Crystal	Space group	Theory	Decomposition energy for release of solid Sb [eV per Sb atom]
half-Heusler yttrium platinum antimonide	-	DFT (r2SCAN)	1.37
HfSbTe	Immm, No. 71	DFT (r2SCAN)	0.15